Computed values

monoclinic NbCr2Se5S (Cm); TM; average DOS within approximately ±0.2 eV of the Fermi level 0.369 states/eV per atom; spin polarisation near the Fermi level 39.13 %; maximum spin magnetic moment on a single atom 2.644 μ_B
rhombohedral Ti2CoCuAl4 (R-3m), (11-20) biaxial strain, ε_∥ = +1%, ε_⊥ = 0; PBEsol; average DOS within approximately ±0.2 eV of the Fermi level 0.850 states/eV per atom; strain energy 2.301 meV/atom; average of the two in-plane principal stresses (tension taken as positive) 2.662 GPa
gray As (R-3m), +4.5% uniaxial strain along [11-20]; HSE06+D3(BJ) (remark: doubtful: the k-mesh, or the interpolation on it, may be too coarse); average DOS within approximately ±0.2 eV of the Fermi level 0.052 states/eV per atom
orthorhombic VCrB2 (Amm2), +1.5% isotropic strain within the (001) plane; revTPSS; average DOS within approximately ±0.2 eV of the Fermi level 0.571 states/eV per atom; average Fermi velocity 3.426 10⁵ m/s
tetragonal ZnY2Pd3 (P4/mmm), +2% isotropic strain within the (001) plane; WC (remark: doubtful: the k-mesh, or the interpolation on it, may be too coarse); average DOS within approximately ±0.2 eV of the Fermi level 0.514 states/eV per atom
InLaS2 (R-3m); HSE06; average DOS within approximately ±0.2 eV of the Fermi level 0.333 states/eV per atom; average Fermi velocity 6.001 10⁵ m/s
cubic perovskite BaVO3; mBEEF; average DOS within approximately ±0.2 eV of the Fermi level 0.315 states/eV per atom; spin polarisation near the Fermi level 99.99 %; maximum spin magnetic moment on a single atom 1.128 μ_B
orthorhombic CaCd2O3 (Cmmm); PBEsol; average DOS within approximately ±0.2 eV of the Fermi level 0.122 states/eV per atom